1. Pd₂AgCu₂In in P-6m2, #187, at a pressure of 12 GPa: DFT (PBEsol) electronic DOS in a window of about ±0.2 eV centered on the Fermi energy 0.346 states/eV per atom
2. TiRu₅Al₄ in P4/mmm, #123, at a pressure of 10 GPa: LAK electronic DOS in a window of about ±0.2 eV centered on the Fermi energy 0.649 states/eV per atom
3. Pt₆AgAu in P4/mmm, #123, +3% biaxial strain in (001), no Poisson relaxation: r2SCAN-L electronic DOS in a window of about ±0.2 eV centered on the Fermi energy 1.033 states/eV per atom, average in-plane stress (tensile positive) 10.76 GPa
4. Pt₂GeSi₂ in P6₃/mmc, #194: DFT (PBEsol) electronic DOS in a window of about ±0.2 eV centered on the Fermi energy 0.334 states/eV per atom